{"compound": "In3P2As", "space_group": "P-3m1, trigonal", "system": "uniaxially strained by -1% along [0001]", "method": "GFN1-xTB (tight binding)", "cell volume per atom [A^3/atom]": 19.7}
{"compound": "ordered Mg0.25Cd0.5Zn0.25Se", "space_group": "P-42m, tetragonal", "method": "HSE06 hybrid DFT", "cell volume per atom [A^3/atom]": 26.8}
{"compound": "MgScInAl", "space_group": "Pmmm", "method": "r2SCAN meta-GGA", "cell volume per atom [A^3/atom]": 20.2}
{"compound": "TiSiC2", "space_group": "R3m", "system": "+1% biaxial strain in the (0001) plane", "method": "SCAN+rVV10", "cell volume per atom [A^3/atom]": 11.8}
{"compound": "SnWS4 (tin tungsten sulfide)", "space_group": "R3m, rhombohedral", "method": "optB88-vdW", "cell volume per atom [A^3/atom]": 20.6}
{"compound": "intermetallic WZnAl2", "space_group": "I-4m2, tetragonal", "method": "SOGGA", "cell volume per atom [A^3/atom]": 14.3}
{"compound": "TiIrP", "space_group": "F-43m", "system": "at 2 GPa", "method": "DFT (PBEsol)", "cell volume per atom [A^3/atom]": 15.6}
{"compound": "intermetallic Ag7Sn", "space_group": "Fm-3m, cubic", "system": "biaxial ε∥ = +1%, (111) plane", "method": "HSE06 hybrid DFT", "cell volume per atom [A^3/atom]": 18.5}
{"compound": "ordered Hg0.75Zn0.25S0.5Te0.5", "space_group": "Pmm2, orthorhombic", "method": "r²SCAN+D3(BJ)", "cell volume per atom [A^3/atom]": 28.2}
{"compound": "Ca2Co3Au", "space_group": "R-3m", "system": "+1% biaxial strain in the (10-10) plane", "method": "HSE06 hybrid DFT", "cell volume per atom [A^3/atom]": 18.8}
{"compound": "LiFeO6Cl", "space_group": "P312, trigonal", "method": "MACE-MPA-0 (machine-learned potential)", "cell volume per atom [A^3/atom]": 11.4}
{"compound": "intermetallic BaLa", "space_group": "Cmmm, orthorhombic", "method": "WC", "cell volume per atom [A^3/atom]": 42.1}
{"compound": "FeCo2PtN (iron cobalt platinum nitride)", "space_group": "P4/mmm, tetragonal", "method": "r²SCAN+rVV10", "cell volume per atom [A^3/atom]": 10.9}
{"compound": "intermetallic Zr2Mo3Ir", "space_group": "R-3m, rhombohedral", "method": "optB88-vdW", "cell volume per atom [A^3/atom]": 18.1}
{"compound": "LiSc2TaO6", "space_group": "P21/c", "method": "MACE-MPA-0 (machine-learned potential)", "cell volume per atom [A^3/atom]": 11.4}
{"compound": "intermetallic MoIr2Cu", "space_group": "I4/mmm, tetragonal", "method": "r²SCAN-L", "cell volume per atom [A^3/atom]": 14.2}
{"compound": "CsRbAuBr (cesium rubidium gold bromide)", "space_group": "F-43m, cubic", "method": "PET-MAD-S 1.6+D3(BJ) (machine-learned potential)", "cell volume per atom [A^3/atom]": 36.6}
{"compound": "ScAlN2", "space_group": "Cmmm", "method": "optPBE-vdW", "cell volume per atom [A^3/atom]": 13.1}
{"compound": "BaCuPF", "space_group": "P4/nmm, tetragonal", "method": "HSE06 hybrid DFT", "cell volume per atom [A^3/atom]": 19.5}
{"compound": "ordered HgS0.8Se0.2", "space_group": "R3m, rhombohedral", "method": "r2SCAN meta-GGA", "cell volume per atom [A^3/atom]": 26.7}
{"compound": "SrMgPdSi2 (strontium magnesium palladium silicide)", "space_group": "F222, orthorhombic", "method": "PET-OMat-S (machine-learned potential)", "cell volume per atom [A^3/atom]": 20.0}
{"compound": "Ga5AlP4Sb2", "space_group": "Pmm2", "system": "+1.5% biaxial strain in the (001) plane", "method": "MACE-MPA-0 (machine-learned potential)", "cell volume per atom [A^3/atom]": 23.8}
{"compound": "ordered Mg0.5Zn0.5SiP2", "space_group": "I-4, tetragonal", "method": "r2SCAN meta-GGA", "cell volume per atom [A^3/atom]": 19.9}
{"compound": "intermetallic RhCu2Al", "space_group": "P4mm, tetragonal", "method": "r²SCAN+rVV10", "cell volume per atom [A^3/atom]": 12.4}
{"compound": "KRbLaYS4", "space_group": "P2/m, monoclinic", "method": "DFT (PBEsol)", "cell volume per atom [A^3/atom]": 27.5}
{"compound": "intermetallic Ti4CuAl3", "space_group": "P3m1, trigonal", "method": "r2SCAN meta-GGA", "cell volume per atom [A^3/atom]": 16.1}
{"compound": "YSc3S8 (yttrium scandium sulfide)", "space_group": "P1, triclinic", "method": "PET-OMat-S (machine-learned potential)", "cell volume per atom [A^3/atom]": 20.6}
{"compound": "half-Heusler ScPdSb", "method": "vdW-DF-cx", "cell volume per atom [A^3/atom]": 21.1}
{"compound": "KNaIn2Si2", "space_group": "P4mm", "method": "optB86b-vdW", "cell volume per atom [A^3/atom]": 26.5}
{"compound": "LuSc2Ga2N5", "space_group": "R-3m", "method": "PET-OMAD-S (machine-learned potential)", "cell volume per atom [A^3/atom]": 10.8}
{"compound": "ordered ZrS0.5Se1.5", "space_group": "P-3m1, trigonal", "method": "rVV10", "cell volume per atom [A^3/atom]": 25.4}
{"compound": "BaMg2O3 (barium magnesium oxide)", "space_group": "Immm, orthorhombic", "system": "at a pressure of 12 GPa", "method": "r2SCAN meta-GGA", "cell volume per atom [A^3/atom]": 12.1}